Calculations on Cr2NiRh (space group Pmmn) with r2SCAN with spin–orbit coupling yield a magnetic anisotropy constant of 0.41 MJ/m³ and a magnetic anisotropy energy of 0.065 meV per magnetic atom.
With HSE06 with spin–orbit coupling, we obtain for Bi4SnTe7 (space group P-3m1) a undoped Seebeck coefficient (600 K) of 15 μV/K and a undoped Seebeck coefficient (900 K) of -20 μV/K.
Calculations on hole transport in CaNiO3 (space group P6_3mc) with HSE06 with spin–orbit coupling yield a Seebeck coefficient at 300 K (doping 1e+18 per cm³) of 566 μV/K, a Seebeck coefficient at 300 K (doping 1e+19 per cm³) of 369 μV/K, a Seebeck coefficient at 300 K (doping 1e+20 per cm³) of 182 μV/K and a Seebeck coefficient at 300 K (doping 1e+21 per cm³) of 73 μV/K.
Calculations on amorphous Sc2O3 on monolayer MoSe2 with r²SCAN (remark: a learned potential made the glass; this method failed its lab check) yield an insulator density of 3.718 g/cm³ and an insulator's optical permittivity of 4.258.